NbNi in R-3m | r²SCAN+rVV10 (remark: the magnetic order is undecided) | site magnetic moment (max.) 0.55 μB | saturation magnetisation μ_0M_s 0.10 T | Fermi-level spin polarization magnitude 7 % | ferromagnetic stabilization energy relative to the lowest competing magnetic order 0.0 meV per magnetic atom
AlTa11N12 in R32 | r²SCAN (remark: the magnetic order is undecided) | site magnetic moment (max.) 0.05 μB | saturation magnetisation μ_0M_s 0.05 T | Fermi-level spin polarization magnitude 49 %
UOs2Si2 in I4/mmm | GGA-PBEsol | site magnetic moment (max.) 1.40 μB | saturation magnetisation μ_0M_s 0.00 T | Fermi-level spin polarization magnitude 0.00 % | ferromagnetic stabilization energy relative to the lowest competing magnetic order -25 meV per magnetic atom
Zn2Co3O8 in P63mc | r²SCAN+U | site magnetic moment (max.) 0.82 μB | saturation magnetisation μ_0M_s 0.00 T | ferromagnetic stabilization energy relative to the lowest competing magnetic order -1 meV per magnetic atom
Cu12OsO4(PO4)3 in Cm | r²SCANh | site magnetic moment (max.) 0.38 μB | saturation magnetisation μ_0M_s 0.00 T | ferromagnetic stabilization energy relative to the lowest competing magnetic order -3 meV per magnetic atom
W11Cr5 in Pm | r²SCAN | site magnetic moment (max.) 1.63 μB | saturation magnetisation μ_0M_s 0.02 T | Fermi-level spin polarization magnitude 28 % | ferromagnetic stabilization energy relative to the lowest competing magnetic order -57 meV per magnetic atom
CaLa31 in Pm-3m | r²SCAN | site magnetic moment (max.) 0.57 μB | saturation magnetisation μ_0M_s 0.00 T | Fermi-level spin polarization magnitude 0.00 % | ferromagnetic stabilization energy relative to the lowest competing magnetic order -74 meV per magnetic atom
Magnéli phase V5O9 | r²SCAN+U+rVV10 | site magnetic moment (max.) 1.40 μB | saturation magnetisation μ_0M_s 0.58 T | Fermi-level spin polarization magnitude 100 % | ferromagnetic stabilization energy relative to the lowest competing magnetic order 11 meV per magnetic atom
Ba2Ir2O7 in Imm2 | r²SCAN (remark: the magnetic order is undecided) | site magnetic moment (max.) 0.43 μB | saturation magnetisation μ_0M_s 0.00 T | Fermi-level spin polarization magnitude 0.00 %
Sr7MgRu8F48 in P1 | r²SCAN (remark: the magnetic order is undecided) | site magnetic moment (max.) 1.15 μB | saturation magnetisation μ_0M_s 0.05 T | ferromagnetic stabilization energy relative to the lowest competing magnetic order 0.0 meV per magnetic atom
FeCo2Ga3 in P4/mmm | r²SCAN | site magnetic moment (max.) 2.36 μB | saturation magnetisation μ_0M_s 0.00 T | Fermi-level spin polarization magnitude 0.00 % | ferromagnetic stabilization energy relative to the lowest competing magnetic order -26 meV per magnetic atom
Ba3Fe10SnO20 in C2/m | r²SCAN+U | site magnetic moment (max.) 3.97 μB | saturation magnetisation μ_0M_s 0.00 T | ferromagnetic stabilization energy relative to the lowest competing magnetic order -266 meV per magnetic atom
La3Co4Si4 in I-43m | GGA-PBEsol (remark: the magnetic order is undecided) | site magnetic moment (max.) 0.24 μB | saturation magnetisation μ_0M_s 0.06 T | Fermi-level spin polarization magnitude 82 % | ferromagnetic stabilization energy relative to the lowest competing magnetic order 2 meV per magnetic atom
MnFe3Ga2 in Cmmm | r²SCAN | site magnetic moment (max.) 3.20 μB | saturation magnetisation μ_0M_s 1.63 T | Fermi-level spin polarization magnitude 22 % | ferromagnetic stabilization energy relative to the lowest competing magnetic order 31 meV per magnetic atom
Nb9Mn2Ge8 in Pnma | r²SCAN | site magnetic moment (max.) 3.44 μB | saturation magnetisation μ_0M_s 0.00 T | Fermi-level spin polarization magnitude 0.00 % | ferromagnetic stabilization energy relative to the lowest competing magnetic order -35 meV per magnetic atom
Ag16Hg7RhGe8O32 in P1 | r²SCAN (remark: the magnetic order is undecided) | site magnetic moment (max.) 0.67 μB | saturation magnetisation μ_0M_s 0.01 T | ferromagnetic stabilization energy relative to the lowest competing magnetic order -1 meV per magnetic atom